DFT results

compound; system; theory; remark; result
free-standing (100) slab of antipolar orthorhombic (Pbca) HfO₂ with 6 cation layers; Miller indices based on a 10.0 × 5.2 × 5.0 Å unit cell, each surface carrying 2 extra O in peroxide form per 26 Å² cell; one-shot HSE06 on r2SCAN+rVV10 orbitals and geometries; "not checked against measurements; the bare film is only metastable"; "energy of the peroxide-bearing film minus that of the bare film and the O₂ consumed, per added O 0.306 eV; IE shift vs. bare film (from bulk Ev, avg. of both faces) 1.07 eV"
Ge(001) surface with a 2×1 surface unit cell and Cl termination; "reaction GeH4(g) + Cl* → GeH3* + HCl(g) (exchange with a surface group; the two bonds swap partners) at a surface Sn atom next to Ge, A = 2.56 nm² per surface cell"; RPBE//r2SCAN+rVV10; not checked against measurements; "energy barrier measured from the adsorbed state 1.74 eV; transition state energy with respect to the isolated reactants 2.07 eV; backward barrier from the adsorbed products 1.33 eV; overall barrier height, largest energy difference between any state and a later, higher one, counting desorption 2.07 eV"